Computed values

r2SCAN run on Ba2Sc2Au2Te5Se (Pm) finished: energy of mixing from BaScAuTe3 and BaScAuSe3 in the P21/m structure = 5.368 meV/atom